According to r2SCAN, As on Ga's site next to As on Ga's site in zinc-blende GaAs in F-43m (charge +2, atom: As with 4 As at 2.47 to 2.51 Å, part of the defect) has a ground-state Bader charge of As of 0.10 e and a Bader charge difference Δq of As (defective minus pristine crystal) of 0.77 e.